DFT results

RPBE ΔSCF on r2SCAN+rVV10 geometries gives a C atom (bonded to 3 H and Si; one of 3 alike) of intact adsorbed SiMe3(OMe) on uncovered (0001) face of ruthenium (surface coverage 0.99 nm⁻²) (remark: its lab check passed, but had no case like this; the hole is probably overscreened in this small cell; a charge-transfer final state, so the main line may lie higher) a C 1s core-level binding energy relative to EF (calibrated against one experimental peak) of 285.09 eV.
ωB97M-V//ωB97X-D3(BJ) gives gaseous MoO(NH2)⁺ (cation of: amidooxomolybdenum) a spin multiplicity of the lowest electronic state of 3.
r2SCAN+rVV10 gives the reaction C2H5* + H* → C2H6(g) (recombinative desorption) at two bonded surface atoms (Al-C2H5 and N-H) on otherwise adsorbate-free AlN(10-10) surface (1.23 nm² surface cell) (remark: this method missed its lab check on barriers) an energy barrier of 1.85 eV and a reverse activation barrier measured from the adsorbed final state of 0.75 eV.
rev-vdW-DF2//r2SCAN+rVV10 predicts that the reaction SiMe3(OMe) → SiMe3* + OMe* (SiMe3(OMe) = methoxytrimethylsilane) on TiN (100), bare (1.16 nm² supercell) (remark: not checked against measurements; the path is probably at a poor site) has a final-state energy with products adsorbed, relative to reactants at infinite separation of -0.50 eV.
ωB97X-D3(BJ) predicts that the gas-phase reaction HfI4 + cyclo[CH2SiH2CH2SiH2] → Hf(CH2SiH2CH2SiH2I)I3 (second reactant: a molecular model of a carbosilane ring of two Si; surface modeled: a low-k organosilicate) (remark: the new group bends back onto the metal, which a surface may not allow; the bond is only partly broken in the product) has a Hf Hirshfeld charge (product) of 0.43 e and a q_Hirshfeld(Si) at the reaction site in the product of 0.32 e.
ωB97M(2)//PBE0-D3(BJ) gives the gas-phase reaction HfCl(OiPr)3 → HfCl(OiPr)2 + OiPr (remark: not checked against measurements) a ΔH_diss(298 K) of the bond of 508.9 kJ mol⁻¹.
r2SCAN+SOC + Boltzmann transport with a constant mean free path predicts that CsCl-type LuAu (crystal structure from r2SCAN) (remark: the same calculation in r2SCAN missed its lab check) has a 295 K Hall concentration (unsigned, from the mean Hall coefficient) of 9.72 ×10²² cm⁻³ and a Hall mobility per nm of mean free path at 295 K of 0.569 cm²/(V s).
a collision-limit estimate on r2SCAN-D4//PBE0-D3(BJ) predicts that the gas-phase reaction AlMe2(hmds) → AlMe2 + hmds (hmds: bis(trimethylsilyl)amido) (remark: not checked against measurements) has a common logarithm of an upper bound on the high-pressure-limit rate constant in s⁻¹ at 200 °C of -28.5, a common logarithm of an upper bound on the high-pressure-limit rate constant in s⁻¹ at 300 °C of -19.9 and a common logarithm of an upper bound on the high-pressure-limit rate constant in s⁻¹ at 400 °C of -14.0.
HSE06 on r2SCAN geometries predicts that the recoil ejection of Cl from the surface of Si(111):H (1 H per top Si) after H → Cl exchange at 5.2 sites/nm² (chlorine at the very top of the slab, attached through 1 Cl–Si bond, recoiling perpendicularly outward, 0 K, 1.15 nm² cell) (remark: the same calculation in r2SCAN missed its lab check on differences between elements' cohesive energies) has an energy to remove a neutral Cl atom to infinity without relaxation of 4.07 eV.
r2SCAN meta-GGA predicts that the H interstitial in rhombohedral lanthanum aluminium oxide [R-3c] (q = +1) (remark: such values missed their lab check, which had only other elements) has an Al 2p XPS binding energy shift from the pristine host (initial-state approximation, one atom 2.0 Å away from the defect center) of 0.36 eV, an Al 2p XPS binding energy shift from the pristine host (initial-state approximation, one atom 2.4 Å away from the defect center) of 0.22 eV, an initial-state La 3d BE shift vs. the perfect crystal (avg. of 2 atoms, 2.4 Å from defect center) of 0.06 eV, an initial-state La 3d core-level binding-energy shift relative to the perfect crystal (single atom 3.3 Å from the defect center, lower value of the 2 inequivalent sites at that distance) of 0.16 eV, an initial-state La 3d core-level binding energy shift relative to the pristine crystal for an atom 3.3 Å from the defect center (higher value of 2 inequivalent site types at that distance) of 0.23 eV and an Al 2p XPS binding energy shift from the pristine host (initial-state approximation, one atom 3.4 Å away from the defect center) of 0.22 eV.
rev-vdW-DF2 predicts that Ta(NH2)F2 adsorbed on the N-terminated (10-11) surface of ε-TaN (remark: this method missed its lab check) has a reaction energy to form it from solid tantalum and gaseous HF, NH3 and H2 of -5.35 eV.
B3LYP-D4/C-PCM gives the intermediate in the aqueous cleavage of the Si-O bond of Si(C2H5)(OH)2-OSiH3 (a cluster model of a low-k film or a silane's monolayer) by H3PO4 (3 further explicit waters, etchant at 1 mol/L, associative path; at this point: adduct) a r(Si–O_leaving) of 1.652 angstrom.
ωB97M-V/SMD//B3LYP-D4 gives the aqueous cleavage of the Si-Si bond of Si(SiH3)(OH)F-SiH3 (a cluster model of silicon) by HF (3 further explicit waters, etchant at 1 mol/L, an alternative to the lowest path found, associative path) (remark: this method missed its lab check) a Gibbs free energy of activation ΔG‡ at 25 °C for the greatest climb from the reactants or any previously reached minimum of 76.0 kJ mol⁻¹.
r2SCAN-D4//ωB97X-D3(BJ) gives the electron-induced dipolar dissociation of gaseous Hf(O)H into O⁻ and HfH⁺ (remark: not checked against measurements) a thermochemical threshold at 0 K of 13.38 eV.
rev-vdW-DF2 predicts that the reaction Ir(EtCp)(chd)(g) + 69/2 H2O2(g) → Ir(s) + 13 CO2(g) + 43 H2O(g) (chd: 1,3-cyclohexadiene) (remark: this method missed its lab check, putting depositions too far uphill) has a ZPE-uncorrected reaction energy (electronic energies only) of -107.11 eV, a Gibbs free energy of reaction at 200 °C and 1 bar partial pressure of each gas of -121.17 eV, a Gibbs free energy of reaction at 300 °C and 1 bar partial pressure of each gas of -123.94 eV and a Gibbs free energy of reaction at 400 °C and 1 bar partial pressure of each gas of -126.64 eV.
DFT-LDA gives Ge-doped t-ZrO2 (P42/nmc) with 6.25% cation substitution and 1.56% of O sites vacant, the vacancies left uncompensated (cell and ions relaxed to zero stress, single Zr30Ge2O63 SQS cell) (remark: not checked against measurements) an ε∞ (mean) of 5.61.